Simulation summary

According to HSE06, ordered Cd0.5Hg0.5Se0.25Te0.75 (Pm) has a calculated widest DOS gap near the Fermi level EF of 0.250 eV and a calculated occupied-unoccupied gap of 0.250 eV.